Simulation summary

Q: What does DFT (r2SCAN) give for cubic Ge [Fd-3m] (under [211] uniaxial tensile stress)?
A: The true tensile stress (at 15% tensile strain) is 13.6 GPa, the true tensile stress (at 17.5% tensile strain) is 14.3 GPa, the true tensile stress (at 20% tensile strain) is 14.5 GPa and the true tensile stress (at 22.5% tensile strain) is 14.1 GPa.

Task: estimate the B2GP-PLYP-D3(BJ)//ωB97X-D3(BJ) result for the electron-attachment-induced fragmentation of vapor-phase GeF₂Br₂ into GeF₂Br⁻ and neutral Br (remark: not checked against measurements).
Answer: thermochemical threshold energy at 0 K -0.50 eV

Q: What does DFT (r2SCAN) give for a free-standing 1.07 nm thick (0001) film of Ru [P63/mmc] (5 atomic layers, with 7.9 N atoms/nm² adsorbed in an ordered layer on the top face, 300 K, current along [1-100]) (remark: not checked against measurements)?
A: The ballistic conductance per width is 18.6 G₀/nm, the ballistic conductance per cross-sectional area is 1.35 ×10¹⁵ S/m², the ratio to the bulk's ballistic conductance per area is 0.959, the ratio to the bulk's conductivity (at the same constant relaxation time) is 0.648 and the ratio to the clean film's ballistic conductance (along the same crystal direction) is 0.777.

Task: estimate the hybrid DFT (HSE06) result for the H interstitial paired with a Li atom occupying a Zn lattice site in monoclinic ZnGaInO₄ [P2/m] (ordered cation arrangement, net magnetization 1 μB (q = +1), 0 μB (q = 0)) (remark: from an extrapolated curve; such barriers missed their lab check, and real ones can be far lower).
Answer: Marcus capture barrier (electron capture at charge +1) 0.87 eV, classical capture barrier from the configuration-coordinate curves (hole capture at charge 0) 0.15 eV and Marcus capture barrier (hole capture at charge 0) 0.17 eV

Task: estimate the DFT (r2SCAN) result for slip by 1/2[1-10] on (111) in ZnS [F-43m] (in the shuffle set, under 3% tensile strain along the plane's normal, counting the work against that constant stress).
Answer: slip vector length 3.812 Å

Task: estimate the r²SCAN+rVV10 result for tetragonal (P42/nmc) Hf0.5Zr0.5O2 with Ge on 6.25% of the cation sites (clamped to the polar phase's (001) plane at -2% biaxial strain, in its own lowest orientation, one quasi-random Hf15Zr15Ge2O64 cell).
Answer: volume per cation site 32.46 Å³ and mean in-plane stress (positive if tensile) -7.5 GPa

Q: What does r²SCAN+rVV10 give for the reaction Si-CH3 + H2 → Si-H + CH4 of one molecule with one Si-CH3 bond in hydrogenated amorphous silicon-carbon alloy (a-SiC:H) with 42 at.% H (model composition Si₄₀C₄₄H₆₀) (at a representative 1.88 Å Si–C bond, with the attacked Si coordinated by 4 C, and the leaving C by 3 H and 1 Si at 106°, 108° and 120° to that bond) (remark: the glass is a bond-switching model)?
A: The zero-point correction to the energy of the molecule beside the bond before it reacts (relative to the free gas and the empty glass) is 0.10 eV and the zero-point correction to the reaction energy (from the free gas and the empty glass, with the by-product removed to the gas) is 0.17 eV.

Q: What does r²SCAN on HSE06 geometries give for Mg on a lattice site in diamond cubic Si (net charge 0, S = 1 spin state, roughly trigonal (C_3v)) (remark: such values missed their lab check; not corrected for spin contamination)?
A: The zero-field splitting D (spin-spin part only) is 426 MHz and the size of the zero-field splitting E (spin-spin part only) is 0.00 MHz.

Task: estimate the PBEsol + Landauer transport result for the Σ93 (825)[11-2] symmetric tilt grain boundary in fcc Ir (remark: the same calculation in r2SCAN missed its lab check).
Answer: specific resistance 0.633 fΩ m², mean electron reflection probability 56.3 % and Landauer conductance per area 0.8890 ×10¹⁵ S/m²

Q: What does HSE06//r²SCAN+rVV10 give for hydroxylated rutile SnO2(110), with 4.7 terminal OH and 4.7 bridging OH per nm², after replacing 9.3 OH per nm² by F (1.29 nm² supercell) (remark: sensitive to the slab's thickness)?
A: The shift of the vacuum level from the unmodified surface (against the potential deep in the slab) is 2.62 eV.

Task: estimate the ωB97X-D3(BJ) result for gaseous MoPhF5⁺ (doublet, rearranged, cation of: pentafluoro(phenyl)molybdenum).
Answer: zero-point energy 2.829 eV

Q: What does DD-r²SCAN give for the Ag interstitial in monoclinic HfO₂ (net magnetization 1 μB (q = +2), 0 μB (q = +1)) (remark: such values missed their lab check)?
A: The vertical emission energy if radiative (electron capture at charge +2) is 3.11 eV and the vertical photoionization energy (electron release from charge +1) is 6.10 eV.

Task: estimate the DD-PBE0 on HSE06 geometries result for Cu on Si's site in Si2N2O [Cmc21] (charge -1, spin 1, about C1 symmetry, nucleus: Si with 1 O at 1.59 Å and 3 N at 1.74 Å, 3.06 Å from the atom with the most spin) (remark: the isotropic part lacks core polarization).
Answer: isotropic ²⁹Si hyperfine coupling a -5.76 MHz and axial ²⁹Si hyperfine coupling b (A∥ = a + 2b) -1.18 MHz

Task: estimate the transition-state theory on HSE06-D3(BJ)//r²SCAN+rVV10 result for the reaction [C2H3O2]* + TiCl4 → Cl* + [C2H3O2]TiCl3 at a full inhibitor layer of acetic acid (bound by AcOH + OH* → C2H3O2* + H2O; 3.4 per nm²), less one molecule per cell, on amorphous SiO₂ with 4.1×10¹⁴ OH/cm² (1.45 nm² surface unit cell, gas-phase pressure of 10 Pa) (remark: not checked against measurements; an unconfirmed saddle; one patch of a glass that a learned potential made; the slab has a lower form; with estimated vibrations).
Answer: log10 of the rate constant of the reaction from the adsorbed state in s⁻¹ (250 °C) -1.6

Q: What does r²SCAN+rVV10 give for a free-standing (111) film of 5 cation layers cut from cubic P-43m ZrO2 (with 1 HF taken up on each face per 45 Å² cell) (remark: not checked against measurements; the film left that phase as it relaxed, and what it became depends on the search)?
A: The excess energy per surface area (mean of both faces, relative to the crystal and free HF at 0 K) is 0.525 J/m² and the energy relative to the bulk monoclinic (P21/c) phase and free HF at 0 K is 236.2 meV per cation.

Task: estimate the r²SCAN+rVV10 result for diethyl disulfide adsorbed on bare TiN(100) (1.16 nm² cell) (remark: not checked against measurements).
Answer: molecular adsorption energy (negative if bound) -1.08 eV

Task: estimate the r²SCAN-D4//PBE0-D3(BJ) result for gaseous [WBr5]2 (remark: a ground state's spin is unsure).
Answer: energy of the broken-symmetry singlet relative to the triplet 1.3 kJ/mol

Task: estimate the r²SCAN+rVV10 result for gadolinium-doped HfO₂ in the polar Pca2_1 phase, Gd on 12.5% of cation sites with compensating V_O on 3.12% of O sites (zero external stress, single Hf₂₈Gd₄O₆₂ SQS cell, concerted ferroelectric switching via tetragonal geometry).
Answer: mean travel of the anions relative to the cations 0.407 Å and effective charge of an anion over its travel -1.99 e

Q: What does LDA on r²SCAN geometries give for the coherent twin boundary on (111) in Cu [Fm-3m] (remark: not checked against measurements)?
A: The fault energy is 23.8 mJ/m².

Q: What does DFT (r2SCAN) give for monoclinic Ga₅Pd₁₃ [C2/m] (relaxed using the r2SCAN functional, b the shortest axis and a the longest)?
A: The mean Fermi velocity is 6.04 ×10⁵ m/s.

Task: estimate the CCSD(T)//ωB97X-D3(BJ) result for e + NiCl₂(PH₃) → PH₃ + NiCl₂+ + 2e (dissociative ionization, gas phase) (remark: not checked against measurements; a ground state's spin is unsure).
Answer: thermochemical threshold energy at 0 K 12.37 eV

Task: estimate the r²SCAN-D4//ωB97X-D3(BJ) result for the loss of F⁻ from GeF(NH₂) on gas-phase electron attachment to leave neutral Ge(NH₂) (remark: not checked against measurements).
Answer: thermochemical threshold energy at 0 K 2.20 eV

Q: What does scalar-relativistic ωB97M-V give for an isolated system of one neutral ruthenium atom and one neutral palladium atom (zero of energy at infinitely separated atoms, lowest electronic state obtained) (remark: not checked against measurements)?
A: The interaction energy (0.8 Å apart) is 554.5 eV, the interaction energy (0.9 Å apart) is 325.7 eV, the interaction energy (1 Å apart) is 196.5 eV, the interaction energy (1.1 Å apart) is 120.7 eV, the interaction energy (1.2 Å apart) is 75.06 eV and the interaction energy (1.3 Å apart) is 46.96 eV.

Task: estimate the r²SCAN-D4//ωB97X-D3(BJ) result for the loss of I⁻ from PbI₃ on gas-phase electron attachment to leave neutral PbI₂ (remark: not checked against measurements).
Answer: thermochemical threshold energy at 0 K -2.24 eV

Q: What does rev-vdW-DF2 give for the MoBr* + H* → Mo* + HBr* step on the Si-terminated (112) facet of tetragonal MoSi₂ (remark: this method missed its lab check)?
A: The activation barrier from the separately adsorbed reactants is 2.61 eV.

Task: estimate the optB88-vdW//rev-vdW-DF2 result for the reaction Rh(CH2CHCH2)(CO)2(g) + 3 (CH3)2NNH2(g) → Rh(s) + 3 CH3NCH2(g) + 3 HCN(g) + 2 CO(g) + 11/2 H2(g) (remark: this method missed its lab check, putting depositions too far uphill).
Answer: electronic reaction energy 6.13 eV, reaction free energy with each gas at 1 bar (200 °C) -1.86 eV, reaction free energy with each gas at 1 bar (300 °C) -3.19 eV and reaction free energy with each gas at 1 bar (400 °C) -4.53 eV

Q: What does scalar-relativistic LDA give for an isolated pair of neutral S and V atoms (lowest electronic state found, relative to the separate atoms) (remark: not checked against measurements)?
A: The interaction energy (0.5 Å apart) is 784.1 eV, the interaction energy (0.6 Å apart) is 465.1 eV, the interaction energy (0.7 Å apart) is 290.3 eV, the interaction energy (0.8 Å apart) is 175.8 eV, the interaction energy (0.9 Å apart) is 104.1 eV and the interaction energy (1 Å apart) is 62.41 eV.

Task: estimate the ωB97M-V//ωB97X-D3(BJ) result for the Hf(OH)₃⁺ + OH⁻ channel in the electron-impact ion-pair dissociation of gas-phase Hf(OH)₄ (remark: not checked against measurements).
Answer: thermochemical threshold energy at 0 K 10.33 eV

Q: What does LAK ΔSCF on r²SCAN geometries give for an O atom (bonded to 3 Hf at 2.02 to 2.12 Å; 4.2 Å into the amorphous HfO2 from the electrode's outer plane) in a stack of amorphous HfO₂/amorphous SiO₂ stack sandwiched between TiN(001) electrodes with 1.7 additional oxygen atoms/nm² (remark: atoms' shifts narrowly missed their lab check; one small model of the interface; the shift's zero is unsure by a few tenths of an eV)?
A: The core-level O 1s binding-energy shift (relative to the mean line 3 to 5.5 Å from the metal in the amorphous HfO2) is 0.20 eV.

Task: estimate the HSE06 on r²SCAN geometries result for an extra K atom in borosilicate glass with four B to 15 Si (EF − E_VBM = Eg/2) (remark: not checked against measurements; the glass is a bond-switching model).
Answer: most stable charge state 1 e

Q: What does HSE06 on r²SCAN+rVV10 geometries give for GaN (wurtzite), Gd content 8.33% of cation sites (film orientation (0001), +1% biaxial strain, Ga₄₄Gd₄N₄₈ simulation cell, one quasi-random structure) (remark: this method missed its lab check; 4f levels left out)?
A: The theoretical band gap (counting any defect levels) is 3.0 eV.

Task: estimate the DD-RSH-CAM result for Cr on Be's site in wurtzite BeO [P63mc] (remark: this charge state isn't settled).
Answer: distance from the Cr atom to its nearest neighbour, O (charge +4) 1.64 Å, displacement of the Cr atom from the lattice site (charge +4) 0.09 Å, distance from the Cr atom to its nearest neighbour, O (charge +2) 1.74 Å, displacement of the Cr atom from the lattice site (charge +2) 0.18 Å, distance from the Cr atom to its nearest neighbour, O (charge +1) 1.83 Å and displacement of the Cr atom from the lattice site (charge +1) 0.27 Å